DFT results

We ran harmonic transition-state theory on RPBE//rev-vdW-DF2 on the reaction MoCl5* → MoCl4* + Cl* on Mo(110) precovered with 5.3 NH per nm² (1.12 nm² cell) (remark: the layer rearranges into a higher form than its reference, and a lower one may exist; an adsorbed state may be short-lived; it may split as it lands; may be too fast, as any rise to the separated fragments isn't counted; further bonds break past the saddle) and found that its log10 of the forward rate constant in s⁻¹ (200 °C) is 11.4, its log10 of the forward rate constant in s⁻¹ (300 °C) is 11.6 and its log10 of the forward rate constant in s⁻¹ (400 °C) is 11.8. When the reaction Ru(C2H5)Cp(CO)* → Ru(C2H5)(CO)* + (Cp)* on Ru(10-15) is calculated with harmonic transition-state theory on optB88-vdW//rev-vdW-DF2 (remark: the same calculation in rev-vdW-DF2 missed its lab check on barriers; the barrier may be too low, as DFT didn't follow the whole path; the barrier may be far too high, as the path may not begin at the reactant's lowest pose), the log10 of the forward rate constant in s⁻¹ (200 °C) is 8.4, the log10 of the forward rate constant in s⁻¹ (300 °C) is 9.2, the log10 of the forward rate constant in s⁻¹ (400 °C) is 9.7 and the log10 of the backward rate constant in s⁻¹ (300 °C, per site at unit coverages) is 6.1. When the reaction Rh(acac)(cod)* + O* → Rh(acac)* + cyclo[CH(O)CH2CH2CHCHCH2CH2CH]* on Rh(111) (acac: acetylacetonate, cod: 1,5-cyclooctadiene) is calculated with harmonic transition-state theory on rev-vdW-DF2 (remark: this method missed its lab check on barriers; the path may rise further; only an estimate, as no saddle converged), the log10 of the forward rate constant in s⁻¹ (200 °C, per site at unit coverages) is -12.0, the log10 of the forward rate constant in s⁻¹ (300 °C, per site at unit coverages) is -7.5, the log10 of the forward rate constant in s⁻¹ (400 °C, per site at unit coverages) is -4.3 and the log10 of the backward rate constant in s⁻¹ (300 °C, per site at unit coverages) is 3.3. We ran harmonic transition-state theory on RPBE//rev-vdW-DF2 on cyclo[CH₂CH₂CH₂CH₂CH₂CH₂CHCH]* + * → cyclo[CH₂CH₂CH₂CHCH₂CH₂CHCH]* + H* over Ir(211) and found that its log10 of the forward rate constant in s⁻¹ (200 °C) is 2.3, its log10 of the forward rate constant in s⁻¹ (300 °C) is 4.1, its log10 of the forward rate constant in s⁻¹ (400 °C) is 5.4, its log10 of the backward rate constant in s⁻¹ (300 °C, per site at unit coverages) is 5.5 and its log10 of the reaction probability per collision from the gas (300 °C) is -4.3.